First-principles data

* YAgSe2 (P-3m1): MACE-MPA-0+D3(BJ) (machine-learned potential) bulk elastic modulus 67 GPa
* HfTiSi4 (F222): PET-OMAD-S (machine-learned potential) bulk elastic modulus 134 GPa
* Ti5C2N3 (Immm): PET-MAD-S 1.6 (machine-learned potential) bulk elastic modulus 258 GPa
* MnCo3 (P-6m2): GGA-PBEsol (remark: doubtful) bulk elastic modulus 241 GPa
* Sc4Co (I4/m): LDA bulk elastic modulus 76 GPa
* Pd4PtTe (C2/m): GGA-PBEsol bulk elastic modulus 188 GPa
* HfV6Ge6 (P6/mmm): GGA-PBEsol bulk elastic modulus 171 GPa
* Mn3Co5Ni2 (P4mm): GGA-PBEsol (remark: not the ground state) bulk elastic modulus 238 GPa
* ordered Hg0.25Zn0.75Te (Cm): GGA-PBEsol bulk elastic modulus 48 GPa
* Ir7Ga (Fm-3m): SevenNet-l3i5 (machine-learned potential) bulk elastic modulus 335 GPa
* Fr2HgF2Cl2 (I4/mmm): PET-MAD-S 1.6 (machine-learned potential) bulk elastic modulus 30 GPa
* Sc3HfTiN4 (C2/m): MACE-MPA-0 (machine-learned potential) bulk elastic modulus 160 GPa
* ordered NbCoSi0.75Ge0.25 (P-43m): r²SCAN bulk elastic modulus 206 GPa
* Mg2Rh3In (Cmmm): GGA-PBEsol bulk elastic modulus 145 GPa
* TiNb2Ru6Al3 (Immm): GGA-PBEsol bulk elastic modulus 242 GPa
* ordered InTe0.5Se0.5 (P2/m): PET-MAD-S 1.6+D3(BJ) (machine-learned potential) bulk elastic modulus 26 GPa
* Ta5Mo2 (C2/m): GGA-PBEsol bulk elastic modulus 226 GPa
* Pd6AgGa2 (Fmmm): GGA-PBEsol bulk elastic modulus 176 GPa
* MgCo2AsP (Fmm2): GGA-PBEsol bulk elastic modulus 142 GPa
* AlGa5P2As4 (C2/m): r²SCAN bulk elastic modulus 86 GPa
* Yb4H4BrCl3 (I4mm): GGA-PBEsol (remark: doubtful: it relaxed to a cell whose proportions differ from the given one's by over 8%) bulk elastic modulus 39 GPa
* In2FeCo9N3 (P-3m1): MACE-MPA-0 (machine-learned potential) bulk elastic modulus 202 GPa
* Ti4FeNi (Cmmm): GGA-PBEsol bulk elastic modulus 160 GPa
* Fe2IrRh6 (C2/m): GGA-PBEsol bulk elastic modulus 269 GPa